First-principles data

r2SCAN+DMFT at 600 K with a fixed double counting gives Co₇ZnB₄ (Pmm2, No. 25) a relative resistivity variation (assumed scattering rate 1/τ → 0.1/τ) of 29 % and a κel (DMFT, PM phase, T = 600 K) of 12.6 W m-1 K-1.
PBEsol+DMFT at 600 K with a fixed double counting gives YMnGa (Pnma, No. 62) (double counting: fixed, bands: pbesol, kelvin: 600) a relative resistivity variation (assumed scattering rate 1/τ → 0.1/τ) of 1 %, a S²σ (paramagnetic, DMFT, T = 600 K) of 0.0 μW/(cm K²) and a κel (DMFT, PM phase, T = 600 K) of 7.2 W m-1 K-1.
r2SCAN+DMFT at 600 K with a fixed double counting gives LiNi₄O₅ (C2/m, No. 12) (double counting: fixed, bands: r2scan, kelvin: 600) a relative resistivity variation (assumed scattering rate 1/τ → 0.1/τ) of 5 % and a κel (DMFT, PM phase, T = 600 K) of 3.0 W m-1 K-1.
PBEsol+DMFT at 600 K predicts that Fe₅O₈ (F-43m, No. 216) (double counting: following, bands: pbesol, kelvin: 600) has a relative resistivity variation (assumed scattering rate 1/τ → 0.1/τ) of 21 %, a S²σ (paramagnetic, DMFT, T = 600 K) of 15.8 μW/(cm K²) and a κel (DMFT, PM phase, T = 600 K) of 1.2 W m-1 K-1.
r2SCAN+DMFT at 600 K gives LiNi6O7 (R-3) (double counting: following, bands: r2scan, kelvin: 600) a relative resistivity variation (assumed scattering rate 1/τ → 0.1/τ) of 7 % and a κel (DMFT, PM phase, T = 600 K) of 2.5 W m-1 K-1.
r2SCAN+DMFT at 600 K with a fixed double counting gives Mn₃Al₂Si₄ (I4/mmm, No. 139) (double counting: fixed, bands: r2scan, kelvin: 600) a relative resistivity variation (assumed scattering rate 1/τ → 0.1/τ) of 33 % and a κel (DMFT, PM phase, T = 600 K) of 3.1 W m-1 K-1.
r2SCAN+DMFT at 600 K with a fixed double counting gives Mn₄Al₃Si₅ (P4mm, No. 99) (double counting: fixed, bands: r2scan, kelvin: 600) a relative resistivity variation (assumed scattering rate 1/τ → 0.1/τ) of 58 %.
r2SCAN+DMFT at 600 K with a fixed double counting predicts that VPd₂ (Immm, No. 71) (double counting: fixed, bands: r2scan, kelvin: 600) has a relative resistivity variation (assumed scattering rate 1/τ → 0.1/τ) of 77 %.
r2SCAN+DMFT at 600 K with a fixed double counting gives Ni4Pd5 (I4/mmm) (double counting: fixed, bands: r2scan, kelvin: 600) a relative resistivity variation (assumed scattering rate 1/τ → 0.1/τ) of 49 %.
r2SCAN+DMFT at 600 K with a fixed double counting gives MgMnB4 (Pbam) (double counting: fixed, bands: r2scan, kelvin: 600) a relative resistivity variation (assumed scattering rate 1/τ → 0.1/τ) of 21 % and a κel (DMFT, PM phase, T = 600 K) of 4.0 W m-1 K-1.
r2SCAN+DMFT at 600 K with a fixed double counting predicts that CoPt₂ (Immm, No. 71) (double counting: fixed, bands: r2scan, kelvin: 600) has a relative resistivity variation (assumed scattering rate 1/τ → 0.1/τ) of 35 % and a κel (DMFT, PM phase, T = 600 K) of 46.6 W m-1 K-1.
r2SCAN+DMFT at 600 K with a fixed double counting gives Ta₂CrCo₂₀B₆ (Fm-3m, No. 225) (double counting: fixed, bands: r2scan, kelvin: 600) a relative resistivity variation (assumed scattering rate 1/τ → 0.1/τ) of 43 % and a κel (DMFT, PM phase, T = 600 K) of 14.8 W m-1 K-1.
r2SCAN+DMFT at 600 K predicts that Cu₂V₆O₁₅ (P-1, No. 2) has a relative resistivity variation (assumed scattering rate 1/τ → 0.1/τ) of 39 % and a κel (DMFT, PM phase, T = 600 K) of 0.9 W m-1 K-1.
r2SCAN+DMFT at 600 K predicts that defect pyrochlore Pb₄Ru₄O₁₃ (double counting: following, bands: r2scan, kelvin: 600) has a relative resistivity variation (assumed scattering rate 1/τ → 0.1/τ) of 33 % and a κel (DMFT, PM phase, T = 600 K) of 9.5 W m-1 K-1.
r2SCAN+DMFT at 600 K with a fixed double counting predicts that Mn₅Fe₂H₁₃ (P-31c, No. 163) has a relative resistivity variation (assumed scattering rate 1/τ → 0.1/τ) of 1 %, a S²σ (paramagnetic, DMFT, T = 600 K) of 15.5 μW/(cm K²) and a κel (DMFT, PM phase, T = 600 K) of 1.3 W m-1 K-1.
r2SCAN+DMFT at 600 K with a fixed double counting gives D019 Mn₃Ge (double counting: fixed, bands: r2scan, kelvin: 600) a relative resistivity variation (assumed scattering rate 1/τ → 0.1/τ) of 1 %, a S²σ (paramagnetic, DMFT, T = 600 K) of 0.1 μW/(cm K²) and a κel (DMFT, PM phase, T = 600 K) of 8.3 W m-1 K-1.